{"compound": "orthorhombic Gd2TeSe2", "space_group": "Immm, No. 71", "method": "HSE06", "theoretical least direct gap [eV]": 2.11, "theoretical band gap with spin-orbit coupling [eV]": 2.00}
{"compound": "tetragonal Ti2Cr", "space_group": "I4/mmm, No. 139", "method": "r2SCAN", "unscreened plasma energy of free electrons [eV]": 2.95, "lowest plasmon [eV]": 8.66, "sunlight absorbed by an opaque piece [%]": 45, "daylight through a 10 nm film [%]": 21, "mean interband ε2 from 800 to 2500 nm": 32}